DFT results

GaCu2CaSi (I4mm, #107)
functional: HSE06
lowest optical phonon frequency at Γ (imaginary shown as negative): 70.99 cm^-1

CaNb2O6 (C2/m), -1% biaxial strain in the (001) plane
functional: HSE06
theoretical Eg: 5.40 eV

Cu4Zn2Si2Se5S3 (P1), +2.25% shear strain between [001] and [100]
functional: PBE0
theoretical minimum direct band gap: 2.781 eV

GaInB2N4 (I-42m, #121)
functional: GGA-PBEsol
ΔHf: -0.36 eV per atom

TiZr2Pb3O9 (P3m1, #156)
functional: HSE06
ΔHf: -2.47 eV per atom

Sr9PN5 (Cm, #8)
functional: BLYP
theoretical Eg: 0.57 eV

Hf4SiC2P (P-6m2)
functional: PET-OMAD-S (machine-learned potential)
V/N: 15.0 A^3/atom

Pd3Zn (Pmmm), on the lattice of Rh3Zn
functional: HISS
theoretical Eg: 0.00 eV

Ba2SbAsO7 (Imma)
functional: r2SCAN+D3(BJ)
remark: doubtful: it includes the strain energy of another functional's geometry
mixing energy relative to Ba2Sb2O7 and Ba2As2O7 in the Imma structure: -30.75 meV per atom

rhombohedral Ca3SiO5 (R3m), +1% uniaxial strain along [0001]
functional: GGA-PBEsol
theoretical minimum direct band gap: 3.310 eV

Ti2WAl5 (Pmmm)
functional: MS-PBEl
V/N: 15.7 A^3/atom

Sc3AsS2 (Immm)
functional: LDA
DOS near EF (about ±0.2 eV): 0.466 states/eV per atom

PdSrO3 (P63mc, #186)
functional: GGA-PBEsol
single-crystal elastic constant C33: 232.2 GPa
single-crystal elastic constant C44: 1.93 GPa
max. Γ phonon freq. (computed cell): 627.2 cm^-1
isotropic Poisson ratio (VRH): 0.377

NbInO4 (C2/m, #12)
functional: SevenNet-l3i5 (machine-learned potential)
ΔHf: -2.15 eV per atom

SrCaZnGa (F-43m)
functional: LDA
remark: doubtful
avg. Fermi velocity vF: 5.485 10⁵ m/s

312 MAX phase Ti3C2Ge, -1.6% biaxial strain in the (0001) plane
functional: PBEsol+DMFT
largest persistent d-electron local moment in the paramagnet: 0.087 Bohr magnetons
largest instantaneous d-shell moment m_inst: 1.545 Bohr magnetons
m*/m_band: 1.093